DFT results

HISS gives a neutral N interstitial in Ba3CaIr2O9 in P-3m1 (30-atom cell) a net spin moment of the cell of 7 μB and a largest spin moment on one atom of 1.101 μB.
EAM (force field) predicts that a (100)-oriented surface of Ag3Au2Mg2 in C2/m (film thickness 8.8 Å) has a surface energy of 0.70 J/m².
WC predicts that a (010)-oriented slab of Ca3CuPd (with a thickness of about 8 Å, orientation given in the ordered crystal's own axes) has a density of states within about 0.2 eV of the Fermi level of 0.539 states/eV per atom.
MACE-MPA-0 (machine-learned potential) predicts that O3ScV in Pnma has a volume of 10.8 Å³ per atom.
r2SCAN+D3(BJ) predicts that a Si dopant on a Se site in 1T-Se2V (1/18 substitution) (remark: doubtful: it includes the strain energy of another functional's geometry) has a substitution energy of 2.68 eV.
r2SCAN+SOC predicts that the (100) surface of Pd5Se in C2/m (3.8 Å film) has a density of states within about 0.2 eV of the Fermi level of 1.330 states/eV per atom.
HSE gives the (100) surface of InGa4As4Sb in Imm2 (6.2 Å film) an ionization potential of 5.09 eV.
GGA-PBEsol gives a (001)-oriented surface of Co3NbTi2 in Imma (film thickness 17.6 Å) a work function of 4.30 eV.
HISS predicts that a (110)-oriented surface of Ga3Mn2 in P4/m (film thickness 8.5 Å) has a calculated band gap of 0.00 eV.
SevenNet-0 (machine-learned potential) predicts that BiCu2O4 in I41/a has a volume of 11.9 Å³ per atom.
GGA-PBEsol predicts that TlGeSbBr6 in P312 has a lowest optical phonon at the zone centre (negative if imaginary) of 14.89 cm⁻¹.
r²SCAN predicts that HfP3Y2 in I4/mmm has a lattice constant a of 3.905 Å and a lattice constant c of 16.48 Å.
MN15-L gives a neutral Ca monovacancy in Al2Au4CaSc in R-3m (32-atom supercell) a density of states within about 0.4 eV of the Fermi level of 0.443 states/eV per atom.
GGA-PBEsol predicts that a Pd dopant on a Ge site (4-fold site) in Al6Ge5 in R-3c (1/20 substitution) has a calculated gap between filled and empty levels of 0.000 eV.
OFR2 predicts that Rb substituting for Ba (6-fold site) in Ba3V2O8 in R-3m (1 in 6) has a net spin moment of the cell of 1 μB and a largest spin moment on one atom of 0.247 μB.
HSE gives BaCrO4 in I41/amd a lattice constant a of 7.888 Å, a lattice constant c of 6.828 Å, a density of 3.961 g/cm³, a mean distance to the nearest neighbour of 1.817 Å and a shortest distance between two atoms of 1.633 Å. In the lab, BaCrO4 (Pnma) shows a density of 4.498 g/cm³ (293 K).
HSEsol predicts that Al2BaGa3Zn2 in Cm has a density of states within about 0.4 eV of the Fermi level of 0.221 states/eV per atom.
GGA-PBEsol gives a (110)-oriented slab of Au2MnZn (approx. thickness 9 Å, Pt instead of the outermost Au) a mean distance to the nearest neighbour of 2.627 Å, a height between the outermost atoms of 6.796 Å and a distance from a replaced site to the nearest atom of the rest of the film of 2.544 Å.
HSE predicts that a neutral Ru-on-Pt antisite in HfRuPtSi2 in I-4m2 (45-atom cell) has a density of states within about 0.4 eV of the Fermi level of 0.299 states/eV per atom.
HSE predicts that a (11-20)-oriented surface of AsO6PtTl in P312 (film thickness 10.2 Å) has an electron affinity of 6.36 eV.
GGA-PBEsol gives a (10-10) film of La3IrNi2Zn3 (about 12 Å thick (on the ordered crystal's own axes)) a density of states within about 0.2 eV of the Fermi level of 0.726 states/eV per atom.
DFT-LDA gives a Pd dopant on an Au site in AuCoSn6 in R-3 (1/4 substitution) (remark: doubtful: it includes the strain energy of another functional's geometry) a substitution energy of -0.35 eV.
HSE gives a (11-20)-oriented slab of NiO2Pt (slab thickness of about 7 Å, indexed in the ordered cell, Ni atoms nearest the surface replaced with Cr) a net moment of 0.45 μB per atom.
r2SCAN+rVV10 predicts that a neutral Nb monovacancy in Cr4GaNb in F-43m (pure-element reservoirs, 24-atom supercell) has a defect formation energy of 5.02 eV.